First-principles data

* 4H-SiC [P63mc], B on C's site next to Si on C's site, 4H polytype, charge 0, spin 1/2, on the quasi-cubic site of C and the quasi-cubic site of C, about C1 symmetry, nucleus: Si with 3 C at 1.87 to 1.88 Å and 1 Si at 2.20 Å, 4.91 Å from the atom with the most spin: DFT-HSE06 net spin within the atom's Voronoi cell 0.061 electrons, s contribution to the site's PAW-sphere spin magnetisation 0.004 electrons, site-projected net spin of p character (PAW sphere) 0.026 electrons, d-orbital spin population in the atom's PAW sphere 0.006 electrons
* baddeleyite-type HfO2, calcium–fluorine complex (Ca_Hf–F_O), charge 0, spin 1/2, on the O site with 3 Hf at a mean 2.08 Å, about C1 symmetry, nucleus: Hf with 7 O at 2.04 to 2.26 Å, 4.01 Å from the atom with the most spin: r2SCAN on HSE06 geometries (remark: this charge is never the stable one) net spin within the atom's Voronoi cell 0.006 electrons
* alpha-Ge, nitrogen–oxygen complex (N_Ge–O_i), at the measured lattice, charge 0, spin 1/2, about C1 symmetry, nucleus: Ge with 3 Ge at 2.45 Å, with the most spin: DFT-HSE06 net spin within the atom's Voronoi cell 0.473 electrons, s contribution to the site's PAW-sphere spin magnetisation 0.055 electrons, site-projected net spin of p character (PAW sphere) 0.217 electrons, d-orbital spin population in the atom's PAW sphere -0.002 electrons
* HfZrO4 [Pc], yttrium at the zirconium position (Y_Zr), polar orthorhombic phase, Hf and Zr in alternate (001) planes, charge +1, spin 1, about C1 symmetry, nucleus: Hf with 7 O at 2.05 to 2.22 Å, 3.69 Å from the atom with the most spin: r2SCAN on HSE06 geometries (remark: a lower, rearranged state exists) net spin within the atom's Voronoi cell -0.017 electrons
* β-Si3N4, carbon–titanium complex (C_Si–Ti_Si), charge -1, spin 1/2, about Cs symmetry, nucleus: Ti with 5 N at 1.93 to 2.42 Å, part of the defect and with the most spin: DD-PBE0 on HSE06 geometries net spin within the atom's Voronoi cell 0.869 electrons
* diamond cubic Si [Fd-3m], zinc–cobalt complex (Zn_Si–Co_i), charge 0, spin 1/2, about Cs symmetry, nucleus: Co with 1 Zn at 2.40 Å and 9 Si at 2.46 to 2.84 Å, part of the defect and with the most spin: r2SCAN on HSE06 geometries (remark: the ground state is unsure; may be spin-contaminated) net spin within the atom's Voronoi cell 1.471 electrons